layered lithium cobaltate, +1.5% uniaxial strain along [0001], other dimensions held by GGA-PBE => min. optical phonon freq. at Γ (imag. as negative) 206.2 cm^-1
Mg1 O2 Sn1 [P2_1/m, #11] by HSE06@PBE => calculated electronic band gap 2.6 eV
Te8 W1 Zr1 [P422, #89] by optB86b-vdW => density of electronic states g(E) within roughly 0.2 eV on either side of the Fermi level 0.276 states/eV per atom
GeSiO4 [C2/m] by GGA-PBEsol => d_min(O–first shell) 1.763 Å, longest O bond length in the first coordination shell 1.929 Å